Calculated properties

At the ωB97M-V/SMD//B3LYP-D4 level, the fourth intermediate in the aqueous cleavage of the Si-O bond of Si(NH2)3-OSiH3 (a cluster model of silicon oxynitride) by acid hydrolysis with H3O⁺ (3 further explicit waters, etchant at 1 mol/L, associative path; at this point: adduct) shows a bond order (Wiberg) of the Si–O linkage to the departing fragment of 0.36, an IAO partial charge of the central Si of 1.76 e and an IAO-derived partial atomic charge on the O being displaced of -0.84 e.

At the ωB97M-V/C-PCM//B3LYP-D4 with no outer waters level, the aqueous equilibrium [Ga(C3H4N2)(H2O)5]³⁺ + C3H4N2 ⇌ [Ga(C3H4N2)2(H2O)4]³⁺ + H2O (ligand, in any protonation state: pyrazole) (remark: the same calculation in ωB97M-V/SMD missed its lab check) shows a log₁₀ K_bind (25 °C) of 5.6.

According to DFT-r2SCAN, an unsupported Ø 1.02 nm nanowire with [001] axial orientation, made of tetragonal MoSi2 [I4/mmm, #139] (48-atom Mo16Si32 repeat unit) has an average bond length change upon relaxation from the ideal cut of -1.3 % and a maximum wire width measured from nucleus to nucleus of 9.5 Å.

According to r²SCAN+rVV10, Si0.5Ge0.5(100)-(2×1) with one H per dimer atom, after adsorption of 4.9 HCl per nm² (1.23 nm² surface cell) (remark: a rebuilt layer, which a real surface needn't reach; one random arrangement of the alloy) has a number of back bonds broken in the simulation cell of 9.

According to DFT-r2SCAN, an O atom (bonded to 3 In and 1 Zn; 3.62 Å from the defect) at interstitial H (charge +1; as a hydroxyl; nearest metals Zn at 2.3 Å, Zn at 2.6 Å, In at 2.6 Å, In at 2.6 Å and Ga at 2.8 Å) in amorphous In-Ga-Zn oxide (In:Ga:Zn = 5:1:3) (remark: not checked against measurements; a learned potential made the glass; without the cell's charged background, about 0.2 eV higher per unit of positive charge; with the core hole its sign may differ) has an O 1s XPS binding energy shift (initial-state approximation) referenced to the mean of all O sites in the defect-free film of -0.09 eV and a ΔEB(O 1s, initial state) with respect to the same site in the defect-free cell of -0.03 eV.

According to a collision-limit estimate on PBE0-D3(BJ), the gas-phase reaction SbMe2(SiH3) → SbMe2 + SiH3 (remark: not checked against measurements) has an upper-limit estimate of log10(k∞ / s⁻¹) at T = 200 °C of -8.5, an upper-limit estimate of log10(k∞ / s⁻¹) at T = 300 °C of -3.9 and an upper-limit estimate of log10(k∞ / s⁻¹) at T = 400 °C of -0.7.

According to PBEsol on r²SCAN geometries, the model's 40 Ti atoms bonded to six N in the electrode in a stack of HfO2 (monoclinic, (001) orientation) between TiN(111) electrode layers (remark: atoms' shifts narrowly missed their lab check; one small model of the interface) has a mean initial-state Ti 2p BE shift vs. the mean BE inside the electrode of 0.00 eV, a minimum initial-state Ti 2p binding energy minus the mean value inside the electrode of -0.11 eV and a Ti 2p ΔBE (initial state, max) vs. the electrode-interior average of 0.14 eV.

At the rev-vdW-DF2 with HSE06 band edges level, O in an interstitial position in monoclinic Al7BN8 [Cm, #8] (ordered compound, μi set to the pure elements) (remark: a lower state may be missing; the guest may have taken a host atom's site; not checked against measurements) shows an energy of defect formation with the Fermi level at the gap centre of -1.32 eV and a preferred defect charge q with the electron chemical potential at mid-gap of 0.00 e.

According to ωB97M-V//ωB97X-D3(BJ), gaseous NiBr(NH2)⁺ (doublet, cation of: amidobromonickel) (remark: a ground state's spin is unsure; spin-contaminated) has an E_elec(S = 3/2) − E_elec(S = 1/2) of 0.00 eV.

According to HSE06 on r²SCAN geometries, an O atom (bonded to 1 In, 1 Ga and 1 Zn at 1.83 to 2.12 Å) in amorphous oxide with a metal composition of In:Ga:Zn = 2:3:1 (non-defective cell, melt-quench realization 2) (remark: such values missed their lab check; a learned potential made the glass) has a ¹⁷O C_Q of 4.82 MHz.

According to r²SCAN on r²SCAN+rVV10 geometries, the reaction Al-O + NH3 → Al-NH2 + H-O of one molecule with one Al-O bond in amorphous HfAl2O5 (at one 1.82 Å bond picked as typical, with the attacked Al bonded to 5 O, and the leaving O to 3 Al at angles of 98° and 132° to the bond) (remark: barely checked against measurements; a learned potential made the glass; other bonds change too; probably about 0.2 eV too low, to judge by coupled cluster on molecules; the search is unsure in glasses with a metal; the attacked bond doesn't fully break) has a ΔE‡ (relative to the separated gas molecule and glass) of 3.19 eV.

According to rev-vdW-DF2//r²SCAN+rVV10, the reaction SiH3CH3(g) → SiH2CH3* + H* (dissociative adsorption) at two neighbouring rebonded atoms at a step's foot (bare Si and bare Si) on Si(001)-(2×1):H surface with SB steps of the rebonded type, bare only at the reaction site (4.73 nm² surface cell) (remark: not checked against measurements) has an adsorption energy before reaction (negative if bound) of -0.53 eV and an energy of the product relative to the separated reactants of -2.52 eV.

At the r²SCAN+rVV10 level, OH-terminated a-InGaZnO4 with 6.9 HF/nm² adsorbed (rearranged structure) (1.16 nm² surface cell) (remark: a rebuilt layer, which a real surface needn't reach; one patch of a glass that a learned potential made) shows an avg. Bader partial charge, added F on 1 Zn of -0.79 e and a mean bonded F-Zn interatomic distance, added F attached to 1 Zn of 1.963 Å.

At the DFT-r2SCAN level, cleavage through a sheet of Mo on Cu sites in the (111) plane of Cu [Fm-3m] (4.52 Mo per nm² or 1 per 4 primitive cells of the plane, neutral cell, cut between atomic planes 2.06 Å apart, with Mo on the relaxed surface after cleaving) shows a workfunction (of the face with Mo) of 4.60 eV.

At the RPBE//rev-vdW-DF2 level, CH3C(a) → CH2C(a) + H(a) on IrAl(110)-Al/Ir (remark: not checked against measurements) shows a reaction energy relative to isolated adsorbed species, without coadsorbate interactions of 0.19 eV.

At the HSE06 on r²SCAN geometries level, F-43m InAs containing 5.6×10²⁰ cm⁻³ of S_As defects (3.12% of As sites) (neutral dopants in a periodic supercell, lattice constants fixed at the undoped r2SCAN+rVV10 values, without SOC) (remark: this method missed its lab check; the sampled k-points may miss some valleys) shows an optical bandgap increase of the undoped host with as many excess electrons in a homogeneous neutralizing background of 1.449 eV, an electron optical mass in the jellium-doped pure host at equal carrier density of 0.228 m₀ and a bare plasma energy of the jellium-doped host at the same electron density of 1.83 eV.